| formula | symmetry | system | functional | remark | formation enthalpy [eV] |
|---|---|---|---|---|---|
| orthorhombic AuAg4In7 | Amm2, #38 | point defect B_i^{×}, vs. pure elements, 24 atoms/cell | r2SCAN | - | 1.73 |
| Mg2Cr3GaS8 | R-3m | neutral Cr-on-Mg antisite, 28-atom cell, from the pure elements | HSE06 | not the ground state; doubtful: it includes the strain energy of another functional's geometry | 1.91 |
| tetragonal Cd7Se5Te2 | I-4m2, #119 | point defect Cd_Te^{×}, vs. pure elements, 28 atoms/cell | PBEsol | - | 2.89 |
| tetragonal Ca2Ag3AlSn4 | P-4m2, #115 | point defect V_Ca^{×}, vs. pure elements, 30 atoms/cell | HSE06 | doubtful: it includes the strain energy of another functional's geometry | 2.68 |
| orthorhombic ScOF | Fddd, #70 | point defect V_O^{×}, vs. pure elements, 48 atoms/cell | HSE06 | - | 6.87 |
| GaBPSb | P3m1 | neutral Ga interstitial, 36-atom cell, from the pure elements | HSE06 | doubtful: it includes the strain energy of another functional's geometry | 4.20 |
| trigonal Hg2NbF6 | P-31m, #162 | point defect V_Hg^{×}, vs. pure elements, 27 atoms/cell | r²SCAN+SOC | doubtful: it includes the strain energy of another functional's geometry | 0.34 |
| tetragonal MnCu2Ga | P4/mmm, #123 | point defect Cu_Mn^{×}, vs. pure elements, 32 atoms/cell | r2SCAN | - | 0.31 |
| BaPd4SnP2 | P4/mmm | neutral Ba vacancy, 32-atom cell, from the pure elements | r²SCAN+SOC | doubtful: it includes the strain energy of another functional's geometry | 3.78 |
| Ni7Cu2 | P-62m | neutral Ni-on-Cu antisite, 27-atom cell, Cu-rich | r2SCAN | - | -0.13 |
| trigonal ordered Cd0.5Zn0.5S0.625Te0.375 | P3m1, #156 | point defect V_Te^{×} (next to 1 Cd and 3 Zn), vs. pure elements, 48 atoms/cell | r²SCAN+SOC | doubtful: it includes the strain energy of another functional's geometry | 3.21 |
| PdCl2 | - | point defect Pd_Cl^{×} in a sheet, supercell size: 36 atoms, chemical potential limit: Pd-rich | r2SCAN | - | 2.38 |